Computed values

At the Boltzmann equation in r2SCAN+U level, spinel magnesium ferrite (temperature: 300) (remark: without scattering by spins) shows an average κ_lat (r2SCAN+U, 300 K) of 21.6 W m⁻¹ K⁻¹, a κ_lat along the lowest-conductivity axis (T = 300 K, BTE, r²SCAN+U) of 21.61 W m⁻¹ K⁻¹ and a lattice thermal conductivity anisotropy κ_max/κ_min at room temperature (r2SCAN+U, BTE) of 1.00.